Computed values

## orthorhombic Hf0.5Zr0.5O2 between TiN(111) electrodes with 5.6 more O per nm², C on N's site (1.1 Å into the electrode from the electrode's outer plane that the polarization points towards; nearest its centre are C at 0.0 Å, Ti at 2.1 Å and Ti at 2.1 Å) in a stack
PBEsol on r2SCAN geometries results
remark: atoms' shifts narrowly missed their lab check; one small model of the interface; the oxide has a head-to-head domain wall
initial-state Ti 2p binding-energy shift caused by the defect (mean over 3 atoms 2.1 Å from the defect's centre, the lower in value of 2 sorts there): -0.15 eV
initial-state Ti 2p binding-energy shift caused by the defect (mean over 3 atoms 2.1 Å from the defect's centre, the higher in value of 2 sorts there): -0.10 eV
initial-state O 1s binding-energy shift caused by the defect (one atom 2.9 Å from the defect's centre): 0.00 eV
initial-state N 1s binding-energy shift caused by the defect (mean over 5 atoms 3.0 Å from the defect's centre, the lower in value of 2 sorts there): -0.06 eV
initial-state N 1s binding-energy shift caused by the defect (mean over 3 atoms 3.0 Å from the defect's centre, the higher in value of 2 sorts there): -0.02 eV
initial-state O 1s binding-energy shift caused by the defect (one atom 3.0 Å from the defect's centre): -0.02 eV